Simulation summary

Q: What does r²SCAN give for Mg on Hf's site next to Ti on Hf's site in monoclinic HfO2 in P21/c (charge -2) (remark: such values missed their lab check)?
A: The O 1s XPS binding energy shift from the pristine host (initial-state approximation, one atom 0.6 Å away from the defect center) is -0.19 eV, the O 1s XPS binding energy shift from the pristine host (initial-state approximation, one atom 2.3 Å away from the defect center) is -0.17 eV, the initial-state O 1s BE shift vs. pristine bulk (one atom at 2.4 Å from the defect center, lower-valued of 2 distinct environments there) is -0.81 eV, the initial-state chemical shift of the oxygen 1s binding energy, referenced to the perfect lattice, for the atom with the higher value of 2 distinct kinds lying 2.4 Å from the centre of the defect is -0.15 eV, the O 1s BE shift vs. the defect-free crystal in the initial-state approximation (single atom 2.9 Å from the defect centre, 3rd highest in value of 3 environments at this distance) is -0.95 eV and the initial-state O 1s core-level binding energy shift relative to the pristine crystal for an atom 2.9 Å from the defect center (2nd highest value among 3 inequivalent site types at that distance) is -0.83 eV.

Task: estimate the r²SCAN result for hydrogen at an interstitial site complexed with indium incorporated on the gallium sublattice in beta-Ga2O3 (defect charge +1, Ga site with CN = 6, host d(Ga–O) = 1.94–2.07 Å) (remark: such values missed their lab check).
Answer: O 1s XPS binding energy shift from the pristine host (initial-state approximation, one atom 0.9 Å away from the defect center) 2.02 eV, O 1s XPS binding energy shift from the pristine host (initial-state approximation, one atom 2.3 Å away from the defect center) 0.35 eV, O 1s XPS binding energy shift from the pristine host (initial-state approximation, one atom 2.4 Å away from the defect center) 0.56 eV, O 1s XPS binding energy shift from the pristine host (initial-state approximation, one atom 2.7 Å away from the defect center) 0.28 eV, O 1s binding-energy shift from the defect-free crystal in the initial-state approximation (average of 2 atoms 2.8 Å from the defect center) 0.39 eV and O 1s XPS binding energy shift from the pristine host (initial-state approximation, one atom 2.9 Å away from the defect center) 0.30 eV

Task: estimate the r²SCAN result for an oxygen vacancy defect complexed with yttrium incorporated on the zirconium sublattice in baddeleyite (O2Zr) (defect charge +1, O site with CN = 3, host d(O–Zr) = 2.05–2.16 Å) (remark: such values missed their lab check).
Answer: O 1s XPS binding energy shift from the pristine host (initial-state approximation, one atom 2.1 Å away from the defect center) 0.19 eV, O 1s XPS binding energy shift from the pristine host (initial-state approximation, one atom 2.3 Å away from the defect center) -0.17 eV, O 1s XPS binding energy shift from the pristine host (initial-state approximation, one atom 2.4 Å away from the defect center) -0.03 eV, O 1s XPS binding energy shift from the pristine host (initial-state approximation, one atom 2.5 Å away from the defect center) 0.02 eV, O 1s XPS binding energy shift from the pristine host (initial-state approximation, one atom 2.8 Å away from the defect center) 0.46 eV and initial-state O 1s BE shift vs. pristine bulk (one atom at 3.1 Å from the defect center, lower-valued of 2 distinct environments there) -0.01 eV

Q: What does r²SCAN give for an oxygen interstitial complexed with hafnium incorporated on the aluminum sublattice in sapphire (Al2O3) (defect charge of +1) (remark: such values missed their lab check)?
A: The O 1s XPS binding energy shift from the pristine host (initial-state approximation, one atom 2.8 Å away from the defect center) is 0.57 eV, the O 1s XPS binding energy shift from the pristine host (initial-state approximation, one atom 3.0 Å away from the defect center) is 0.65 eV, the O 1s XPS binding energy shift from the pristine host (initial-state approximation, one atom 3.1 Å away from the defect center) is 0.50 eV, the O 1s XPS binding energy shift from the pristine host (initial-state approximation, one atom 3.3 Å away from the defect center) is 0.22 eV, the O 1s XPS binding energy shift from the pristine host (initial-state approximation, one atom 3.4 Å away from the defect center) is 0.44 eV and the O 1s XPS binding energy shift from the pristine host (initial-state approximation, one atom 3.7 Å away from the defect center) is 0.60 eV.

Task: estimate the r²SCAN result for La on Zr's site next to W on Hf's site in HfZrO4 in Pc (polar orthorhombic phase, Hf and Zr in alternate (001) planes, charge +1) (remark: such values missed their lab check).
Answer: O 1s XPS binding energy shift from the pristine host (initial-state approximation, one atom 3.1 Å away from the defect center) 0.19 eV, O 1s XPS binding energy shift from the pristine host (initial-state approximation, one atom 3.2 Å away from the defect center) -0.19 eV, O 1s XPS binding energy shift from the pristine host (initial-state approximation, one atom 3.4 Å away from the defect center) 0.29 eV, O 1s XPS binding energy shift from the pristine host (initial-state approximation, one atom 3.5 Å away from the defect center) -0.14 eV, initial-state O 1s BE shift vs. pristine bulk (one atom at 3.7 Å from the defect center, lower-valued of 2 distinct environments there) 0.45 eV and initial-state chemical shift of the oxygen 1s binding energy, referenced to the perfect lattice, for the atom with the higher value of 2 distinct kinds lying 3.7 Å from the centre of the defect 1.06 eV